DFT-r2SCAN gives Am(OH)2Cl in #11 an electron DOS effective mass of 21 m_e, a CB effective density of states at 300 K of 2.3e+21 cm^-3, an energy difference from the first conduction band to the next with the same spin of 0.00 eV, a mdh* of 28 m_e, a Nv at 300 K of 3.7e+21 cm^-3 and a spacing between the uppermost valence band and the next one of like spin of 0.00 eV.
DFT-r2SCAN predicts that Pd3Cu2Au4 in #12 has an E_form of -0.10 eV per atom.
r2SCAN+rVV10 predicts that BaSnS3 in #62 has an electron DOS effective mass of 1.6 m_e, a CB effective density of states at 300 K of 4.9e+19 cm^-3, an energy distance from the lowest conduction band to the next of 0.00 eV, an effective mass of a hole (m*h) of 1.2 m_e, a mdh* of 2.8 m_e and a Nv at 300 K of 1.2e+20 cm^-3.
DFT-r2SCAN predicts that Sr2NiAu in #38 has a L* value of 77, a CIELAB a* of 0.00, a yellowness (b*) of -2 and a CIE 1976 a,b chroma of 2.